SevenNet-0 (machine-learned potential) gives NiPt2CoSi2 (R3m) (remark: doubtful: it relaxed to a cell whose proportions differ from the given one's by over 8%) a heat of formation of -0.52 eV atom⁻¹.
PBEsol gives VCuRh2 (Fm-3m) a heat of formation of -0.27 eV atom⁻¹.
LDA gives RhMoVTa (F-43m) a heat of formation of -0.23 eV atom⁻¹.
MS2 gives CoAsS (cobalt sulfarsenide) (Pmn2_1) (remark: doubtful: it includes the strain energy of another functional's geometry) a heat of formation of -0.60 eV atom⁻¹.
r2SCAN+D3(BJ) gives Sb5AsP6 (P31m) a heat of formation of 0.14 eV atom⁻¹.
PBEsol predicts that PdK2H2 (I4/mmm) has a heat of formation of -0.25 eV atom⁻¹.
LDA predicts that LiBa2CuSb2 (P-6m2) (remark: doubtful: it includes the strain energy of another functional's geometry) has a heat of formation of -0.81 eV atom⁻¹.
BLYP gives CdMgTe2 (Pm) a heat of formation of -0.74 eV atom⁻¹.
optPBE-vdW predicts that BaLaNb2O6 (P4/mmm) has a heat of formation of -3.08 eV atom⁻¹.
HSE06 predicts that RuMoNbTi (F-43m) has a heat of formation of -0.45 eV atom⁻¹.
r2SCAN predicts that AuIrSc4 (P4/mmm) (remark: doubtful) has a heat of formation of -0.64 eV atom⁻¹.
LDA predicts that Mo2TiB4 (Immm) has a heat of formation of -0.79 eV atom⁻¹.
LDA gives Cd3BeO4 (I-42m) a heat of formation of -1.59 eV atom⁻¹.
PET-OMAD-S (machine-learned potential) gives AgBa2Si (R3m) a heat of formation of -0.32 eV atom⁻¹.
LDA gives In2ZnHfLi2 (I4mm) a heat of formation of -0.27 eV atom⁻¹.
LDA gives ZnAgTi2 (I4/mmm) (remark: doubtful: it includes the strain energy of another functional's geometry) a heat of formation of -0.08 eV atom⁻¹.